First-principles data

Compound & Symmetry & System & Method & Result \\
\hline
H3OCl & - & sheet & DFT-HSE06 & ionization potential 8.95 eV \\
shandite Co$_3$In$_2$S$_2$ & - & neutral In$_{\mathrm{Co}}$ defect, vs. pure elements, 28 atoms/cell & DFT-PBEsol & formation energy 1.73 eV \\
Sn$_5$S$_2$Se$_3$ & R-3m, no. 166 & (11-20) slab, d$_{slab}$ = 8.4 Å & PW91 & ionization potential 4.68 eV \\
Cu$_2$Al$_3$ & C2/m, no. 12 & - & DFT-PBEsol & V/N 13.8 Å³/atom \\